First-principles data

Within vdW-DF-C09, the (100) surface of NiSi in Pmmn (7.4 Å film) is found to have a density of electronic states g(E) within roughly 0.2 eV on either side of the Fermi level of 0.448 states/eV per atom.